First-principles data

crystal & space group & system & functional & remark & result \\
\hline
initially bare α-quartz SiO2(0001), closed by siloxane bridges, after replacing 7.0 O per nm² by 2 Cl each & - & 1.44 nm² cell & RPBE//r2SCAN+rVV10 & a rebuilt layer, which a real surface needn't reach & modification-induced vacuum level shift, measured against the potential deep inside the slab 0.24 eV \\
monoclinic hafnium(IV) oxide & - & H–Sr defect pair (H$_\text{i}$–Sr$_\text{Hf}$), charge -1, C1 symmetry, local vibrational mode: the highest of 2, mainly a stretch of O-H & r2SCAN & - & harmonic frequency shift on replacing the defect's hydrogen with deuterium -985.9 cm⁻¹; harmonic H/D frequency ratio with the defect's H replaced by D 1.376; harmonic wavenumber shift Δν for ¹⁸O-for-¹⁶O substitution at one oxygen atom 0.97 Å from the defect's hydrogen -11.2 cm⁻¹ \\
low-density a-InGaZnO$_4$ (ρ = 5.53 g/cm³) & - & O atom (of a hydroxyl; neighbours Ga at 1.88 Å (which has 4 O), In at 2.18 Å (5 O); H at 0.988 Å; 0.99 Å from the defect) at interstitial H (charge +1; as a hydroxyl; nearest metals Ga at 2.3 Å, In at 2.8 Å, In at 2.9 Å, In at 3.2 Å and In at 3.3 Å) & r2SCAN with half a core hole & such values missed their lab check; a learned potential made the glass & O K-edge onset energy relative to that of the same atom in the defect-free cell 2.00 eV; O K-edge absorption centroid shift relative to the same atom without the defect 1.39 eV \\
adsorbate-free Ru (0001) facet & - & Si atom (in C2H6FSi; bonded to F and 2 C, and to Ru of the surface) of reacted SiMe3F (split into C2H6FSi (on Ru) and CH3 (on Ru)), coverage 0.99 per nm² & RPBE ΔSCF on r2SCAN+rVV10 geometries & not checked against measurements; other products may be lower & core-level Si 2p3/2 binding-energy shift (relative to Si bonded to F and 3 C in gaseous SiMe3F, after adding the adsorbate-free surface's work function) -1.66 eV \\
Si(001)-(2×1):Br surface, apart from the reacting sites & - & reaction GeH4(g) → GeH3* + H* (dissociative adsorption) at the two atoms of one dimer (bare Si and bare Si), 2.36 nm² cell & r2SCAN+rVV10 & not checked against measurements & binding energy before reaction (negative if bound) -0.61 eV; energy of reaction, from isolated reactants to product -2.49 eV \\
hafnium zirconate & Pc & Si–F defect pair (Si$_\text{Hf}$–F$_\text{O}$), polar orthorhombic phase, Hf and Zr in alternate (001) planes, charge +1, on the O site with 2 Hf at 2.04 to 2.13 Å and 1 Zr at 2.17 Å & r2SCAN & such values missed their lab check, which had only other elements & initial-state Zr 3d core-level shift ΔE$_B$ with respect to the perfect crystal for the atom at 3.3 Å from the defect centre 0.11 eV; initial-state Zr 3d core-level shift ΔE$_B$ with respect to the perfect crystal for the atom at 3.6 Å from the defect centre 0.41 eV \\
the reaction Al(CH3)2* + MoOCl3* → Al(CH3)2Cl* + MoOCl2* on Mo(110) & - & - & r2SCAN+rVV10//rev-vdW-DF2 & the same calculation in rev-vdW-DF2 missed its lab check; further bonds break past the saddle & energy barrier measured from the isolated adsorbed reactants 0.20 eV \\
Ta(NMe2)5 adsorbed on bare CoSi2(111), ending in a Si-Co-Si trilayer & - & coverage 0.91 per nm², intact & vdW-DF2 & at best metastable, as a reacted form is lower in r2SCAN+rVV10 & shortest N_ads–Si_surf bond distance 2.08 Å \\
cubic boron monophosphide & - & H-for-P substitution (H$_\text{P}$) & HSE06 & - & (0/+) defect level above the top of the valence band 0.61 eV; (0/+) defect level below the bottom of the conduction band 1.35 eV; (-/0) defect level above the top of the valence band 1.46 eV; (-/0) defect level below the bottom of the conduction band 0.50 eV \\